Computed values

Crystal & Symmetry & Case & Method & Spin population summed over all Mo atoms [electrons] & Spin population summed over all O atoms [electrons] & Spin population summed over all Zr atoms [electrons] \\
\hline
monoclinic ZrO$_{2}$ & P2$_{1}$/c & Mo-on-Zr substitution (MoZr), q = 0, S = 1, approximate C1 symmetry & HSE06 & 1.63 & 0.32 & 0.04 \\